Simulation summary

## Na3Ag5Cl8 in #166
DFT-r2SCAN results
me*: 0.34 m₀

## C4H10N3O5P in #2
r2SCAN+rVV10 results
me*: 4.10 m₀

## Pr3BiO7 in #63
DFT-r2SCAN results
me*: 0.73 m₀

## NaYCoWO6 in #4
r2SCAN+U results
me*: 9.50 m₀